Task: estimate the r²SCAN result for Sn$_{2}$Al$_{3}$NiLa$_{3}$ [P$\bar{6}$2m].
Answer: absolute value of eQV_zz/h at the nickel nucleus 7.35 MHz, frequency of the uppermost Ni NQR line 3.68 MHz, electric field gradient (EFG) V$_{zz}$ at aluminum nuclei 1.47 ×10²¹ V/m², (V$_{xx}$ − V$_{yy}$)/V$_{zz}$ at the Al site 0.97, absolute value of eQV_zz/h at the aluminum nucleus 5.22 MHz and frequency of the uppermost Al NQR line 1.39 MHz

Task: estimate the r²SCAN result for SnRuLa [Pnma].
Answer: absolute value of eQV_zz/h at the ruthenium nucleus 174 MHz, frequency of the uppermost Ru NQR line 50.8 MHz, electric field gradient (EFG) V$_{zz}$ at tin nuclei -9.24 ×10²¹ V/m² and (V$_{xx}$ − V$_{yy}$)/V$_{zz}$ at the Sn site 0.78